Computed values

[ωB97M-V//r²SCAN+rVV10] fluorinated α-Al2O3 (0001) surface with an F coverage of 10.2 nm⁻², ligand transfer F* + Al(CH3)3 → CH3* + AlF(CH3)2, which hands CH3 to a top Al atom (originally bonded to 2 O and 2 F), 1.37 nm² cell (remark: r2SCAN+rVV10 missed its lab check on barriers; a higher saddle may lie on the way; a more strongly bound state lies off this path; the saddle may be that of another motion; the starting site has a lower form): highest overall barrier between any state and a later state, with the desorption step counted = 1.16 eV
[BEEF-vdW on rescaled rev-vdW-DF2 geometries] one Rh atom filling a monovacancy 3.1 Å beneath the W(100) surface (remark: the same calculation in rev-vdW-DF2 missed its lab check on pure metals): energy to replace one tungsten atom with rhodium using the elemental solids as reservoirs = 0.98 eV, energy of the impurity at this site relative to the same kind of site 4.6 Å deep (negative means more stable here) = 0.25 eV
[r²SCAN+rVV10] a 2-atom Re cluster on bare CoSi2(111), ending in a Si-Co-Si trilayer, lowest heaped or upright form: min. d(Re–Re), intracluster = 2.27 Å, distance to the nearest surface Si atom = 2.41 Å, total Bader charge of the cluster = -0.04 e, m_s of the cluster (Hirshfeld, net) = 3.0 μB, adhesion energy relative to the free cluster frozen in its supported geometry (positive = bound) = 8.49 eV
[r²SCAN+rVV10] ferroelectric o-phase (Pca21) ZrO2 (001) layer between two grounded W (110) contacts, 8 cation planes thick, bcc W strained to fit the film, abrupt single-domain model, polarization counted from cubic fluorite, with 1 O removed for each outermost cation at its top interface (remark: not checked against measurements): average electron barrier of the two contacts, poled up minus poled down = -0.67 eV, energy per unit area for upward polarization relative to downward = 0.43 J m-2, top-electrode voltage at which both polarization states are equally stable (to first order) = -0.42 V
[r²SCAN+rVV10] MeOH adsorbed on α-quartz SiO2(0001) with 9.7 F per nm², coverage 0.70 per nm², intact: net QTAIM charge of the adsorbate = 0.04 e, vacuum level shift ΔE_vac due to adsorption = -0.67 eV
[r²SCAN on HSE06 geometries] c-In2O3, N–vacancy complex (N(O)–V(In)), charge 0, spin 1, on the In site with 6 O at a mean 2.19 Å, about C1 symmetry, nucleus: In with 5 O at 2.10 to 2.20 Å and 1 N at 2.54 Å, 2.54 Å from the atom with the most spin (remark: the isotropic part lacks core polarization): indium-115 isotropic HFC constant = 49.6 MHz, axial hyperfine parameter b for indium-115 (with A∥ = a + 2b) = 8.67 MHz
[PBEsol on HSE06 geometries] anatase TiO2 in I41/amd, Co on Ti's site, charge 0, spin 1/2, about C2v symmetry, nucleus: O with 1 Co at 1.88 Å and 2 Ti at 1.94 to 2.00 Å, 1.88 Å from the atom with the most spin, mean of 2 alike (remark: a lower, rearranged state exists): isotropic hyperfine parameter a for ¹⁷O = -7.43 MHz, anisotropic ¹⁷O hyperfine coupling constant b (A∥ = a + 2b) = -7.32 MHz, nuclear quadrupole coupling constant of ¹⁷O = -5.36 MHz, ∫(ρ↑ − ρ↓) dV over the atom's Voronoi cell = 0.036 electrons
[DFT-r2SCAN] Fe at the Σ11 (113)[1-10] symmetric tilt grain boundary in fcc Cu, one solute atom per 0.85 nm² (remark: not checked against measurements): free-surface segregation energy, ΔE_seg^FS, relative to substitutional solute in bulk Cu, with the solute where cleavage leaves it (negative = segregation favored) = 0.17 eV